First-principles data

## 3C-SiC, Cu-for-C substitution, charge state +3, off-site Cu (interstitial–vacancy-like), free-carrier scattering neglected, defect concentration 1×10²⁰ cm⁻³
HSE06 (partly with r2SCAN force constants) + T-matrix and Boltzmann transport results
remark: the same calculation in r2SCAN missed its lab check on dopants that give free carriers; the defect's scattering is probably a little low; from a small supercell, whose images affect the defect strongly
average inverse relaxation time for phonon-defect scattering at 2 THz (force-constant change ΔK only): 0.49 ns⁻¹
average inverse relaxation time for phonon-defect scattering at 3 THz (force-constant change ΔK only): 3.6 ns⁻¹
average inverse relaxation time for phonon-defect scattering at 4 THz (force-constant change ΔK only): 23 ns⁻¹
average inverse relaxation time for phonon-defect scattering at 6 THz (force-constant change ΔK only): 230 ns⁻¹
average inverse relaxation time for phonon-defect scattering at 8 THz (force-constant change ΔK only): 150 ns⁻¹
average inverse relaxation time for phonon-defect scattering at 12 THz (force-constant change ΔK only): 130 ns⁻¹